First-principles data

the gas-phase dissociative electron attachment e⁻ + YEt2(NH2) → YEt2 + NH2⁻
functional: CCSD(T)//ωB97X-D3(BJ)
remark: not checked against measurements
thermodynamic threshold energy at 0 K: 3.60 eV

gas-phase EI fragmentation pathway TaCl4(OH) + e⁻ → TaCl3(OH) + Cl⁺ + 2e⁻
functional: CCSD(T)//ωB97X-D3(BJ)
remark: not checked against measurements
thermodynamic threshold energy at 0 K: 16.72 eV

gas-phase dissociative ionization e⁻ + TePhCl → TePh⁺ + Cl + 2 e⁻
functional: ωB97M-V//ωB97X-D3(BJ)
remark: not checked against measurements
thermodynamic threshold energy at 0 K: 10.53 eV

the gas-phase dissociative electron attachment e⁻ + Co(NH2)(iPr-amd) → Co(iPr-amd)⁻ + NH2, iPr-amd: N,N'-diisopropylacetamidinato
functional: ωB97M-V//ωB97X-D3(BJ)
remark: not checked against measurements; a ground state's spin is unsure
thermodynamic threshold energy at 0 K: 3.24 eV

the gas-phase dissociative electron attachment e⁻ + Sc(iPr)Cl2 → Sc(iPr)Cl⁻ (rearranged) + Cl
functional: PBE0-D3(BJ)//ωB97X-D3(BJ)
remark: not checked against measurements
thermodynamic threshold energy at 0 K: 4.44 eV

the gas-phase dissociative ionization e⁻ + WHEt5 → WEt5 + H⁺ + 2 e⁻
functional: PBE0-D3(BJ)//ωB97X-D3(BJ)
remark: not checked against measurements
thermodynamic threshold energy at 0 K: 15.67 eV

gas-phase EI fragmentation pathway In(SiCl3)Cl2 + e⁻ → In(SiCl3)Cl + Cl⁺ + 2e⁻
functional: CCSD(T)//ωB97X-D3(BJ)
remark: not checked against measurements
thermodynamic threshold energy at 0 K: 16.70 eV

gas-phase dissociative ionization e⁻ + Co(CO)2(NO)(SMe2) → Co(CO)2(SMe2)⁺ + NO + 2 e⁻
functional: ωB97M-V//ωB97X-D3(BJ)
remark: not checked against measurements; spin-contaminated
thermodynamic threshold energy at 0 K: 7.55 eV

the gas-phase ion-pair formation e⁻ + SbCl2(NHtBu) → SbCl(NHtBu)⁺ + Cl⁻ + e⁻
functional: CCSD(T)//ωB97X-D3(BJ)
remark: not checked against measurements
thermodynamic threshold energy at 0 K: 6.69 eV

gas-phase dissociative electron attachment e⁻ + Cr(CO)5(CNMe) → Cr(CO)5 + CNMe⁻ (as loosely held pieces), CNMe: methyl isocyanide
functional: PBE0-D3(BJ)//ωB97X-D3(BJ)
remark: not checked against measurements
thermodynamic threshold energy at 0 K: 2.36 eV

gas-phase dipolar dissociation e⁻ + Co(CO)2(NO)(NH3) → Co(CO)2(NO)⁻ + NH3⁺ + e⁻
functional: CCSD(T)//ωB97X-D3(BJ)
remark: not checked against measurements; some of this molecule's thresholds have a large triples correction
thermodynamic threshold energy at 0 K: 9.44 eV

the gas-phase dissociative ionization e⁻ + BH(iPr)2 → B(iPr)2 + H⁺ + 2 e⁻
functional: r²SCAN-D4//ωB97X-D3(BJ)
remark: not checked against measurements
thermodynamic threshold energy at 0 K: 17.82 eV